Calculations on In2GaAlO6 (P-6m2) (-0.75% (0001) biaxial strain) with PBE+D3 yield an effective mass of electrons of 0.24 m_0.

Calculations on NiAs-type CoS (P63/mmc) (on the lattice of CrS) with PBEsol yield an average distance from each atom to its closest neighbor of 2.371 Å and an average of the 6 shortest interatomic distances from the Co site of 2.371 Å.

With PBEsol, we obtain for Zr2CuSe4 (Fd-3m) (+1% (110) biaxial strain) a density of states within about 0.4 eV of the Fermi energy of 0.380 states/eV per atom, an energy difference ΔE with respect to the unstrained lattice of 1.394 meV atom⁻¹ and a mean in-plane normal stress in the tension-positive convention of 1.044 GPa.

Calculations on Sc2GaAlO6 (Cm) (-1% uniaxial strain parallel to [010]) with r2SCAN yield an average volume per atom of 10.9 A^3/atom.

With SevenNet-l3i5 (machine-learned potential), we obtain for Pb2ZrNbO6 (P4/mmm) (+1.5% uniaxial strain along [110]) an average volume per atom of 14.5 A^3/atom.

With MACE-MPA-0 (machine-learned potential), we obtain for MgZnSn2O6 (R3) a C44 of 43.06 GPa, a polycrystalline Poisson's ratio ν (Hill average) of 0.326, a longitudinal wave speed cL in a polycrystal of 6.131 km s⁻¹, a polycrystalline shear wave velocity of 3.113 km s⁻¹ and a Debye temperature from elastic wave velocities of 456.3 K.

Calculations on Co6GeSi5 (Pmm2) (ε = -2.25% along [001], all other strain components zero) with PBEsol yield a density of states within about 0.4 eV of the Fermi energy of 0.691 states/eV per atom, a spin polarization ratio near the Fermi energy of -5.53 %, a maximum local spin moment of 0.418 μB, an energy difference ΔE with respect to the unstrained lattice of 7.607 meV atom⁻¹ and a uniaxial normal stress (compression negative) of -10.08 GPa.

With PBEsol, we obtain for Ni6GaSn (P-6m2) (+3.6% (0001) biaxial strain) (remark: doubtful) a density of states within about 0.2 eV of the Fermi energy of 0.785 states/eV per atom.

Calculations on NaAgCl2 (P4/mmm) (+0.8% (110) biaxial strain) with PBEsol yield a lowest q = 0 optical phonon frequency ν_opt (minus sign if imaginary) of 49.97 cm^-1, a relative permittivity εr (electronic contribution, averaged over directions) of 3.978 and a long-wavelength index of refraction (isotropic average) of 1.995.

Calculations on CuGaO2 (P-6m2) with r2SCAN (remark: doubtful: it includes the strain energy of another functional's geometry) yield a formation energy per atom of -1.00 eV atom⁻¹.

Calculations on ordered Sn0.25Si0.75 (P3) with LDA (remark: doubtful: the gap is so narrow that the bands may be inverted) yield a hole conductivity effective mass (directional harmonic mean) of 0.177 m_0.

Calculations on Ag3Cu2NiSn2 (Pmm2) (-2.25% biaxial strain in the (001) plane, other dimensions held) with MACE-MPA-0 (machine-learned potential) yield an energy difference ΔE with respect to the unstrained lattice of 11.52 meV atom⁻¹ and a mean in-plane normal stress in the tension-positive convention of -5.275 GPa.